Calculations on the (101) surface of BaPt4Al4 (I4/m) (8.2 Å film) with HSE06 (remark: doubtful) yield an electronic density of states near the Fermi level (within about 0.2 eV) of 0.327 states/eV per atom.
With r²SCAN+D4, we obtain for a (1 1 0)-oriented ordered CuS0.5Te0.5 surface (No. 122) (7.7 Å slab) an electronic density of states near the Fermi level (within about 0.2 eV) of 0.500 states/eV per atom.
Calculations on the (001) surface of CoAgCu (C2/m) (13.5 Å film) with PBEsol yield an electronic density of states near the Fermi level (within about 0.2 eV) of 0.823 states/eV per atom, a spin polarisation near the Fermi level of -59.99 % and a largest local magnetic moment (spin contribution) of 1.681 μB.
With LDA, we obtain for CuO2 (R-3m) an electronic density of states near the Fermi level (within about 0.2 eV) of 0.907 states/eV per atom and a ⟨v_F⟩ of 2.251 10⁵ m/s.
Calculations on the (0 1 0) face of Ga (gallium) (No. 63) (8.0 Å slab) with r²SCAN+D3(BJ) yield an electronic density of states near the Fermi level (within about 0.2 eV) of 0.458 states/eV per atom.
With LDA, we obtain for a (1 0 0)-oriented BaZrIr surface (No. 129) (11.7 Å slab) an electronic density of states near the Fermi level (within about 0.2 eV) of 1.224 states/eV per atom.
Calculations on a (1 0 0)-oriented TaZn8 surface (No. 139) (4.1 Å slab) with WC yield an electronic density of states near the Fermi level (within about 0.2 eV) of 0.608 states/eV per atom.
With r²SCAN+rVV10, we obtain for the (010) surface of Nb3B4 (Immm) (6.6 Å film) an electronic density of states near the Fermi level (within about 0.2 eV) of 0.575 states/eV per atom.